Calculated properties

According to r²SCAN+rVV10 on r²SCAN geometries, cleavage along a (111) plane doped with Ge at Si sites in cubic Si (space group Fd$\bar{3}$m, no. 227) (Ge areal density 3.9 nm⁻², i.e. 1 per 2 in-plane primitive cells, uncharged cell, interlayer spacing 2.36 Å at the cut) (remark: not checked against measurements) has a rigid ΔW$_{sep}$ per Ge atom (doped minus pure crystal) of -0.15 eV, a maximum traction under rigid separation (estimated at the r2SCAN peak-traction opening) of 22.1 GPa and a relative change in peak traction compared with the pure crystal, estimated at the r2SCAN peak opening of -2.9 %.